First-principles data

LAK ΔSCF on r2SCAN geometries run on amorphous InGaZnO4 (cooled at 3 K/ps), Zn atom (neighbours O at 2.02, 2.05, 2.06, 2.07 and 2.10 Å; nearest metal Zn at 2.78 Å), defect-free, quenched sample 3 (remark: not checked against measurements; a learned potential made the glass) finished: Zn 2p XPS binding energy shift vs. the mean over Zn atoms in the defect-free film = -0.18 eV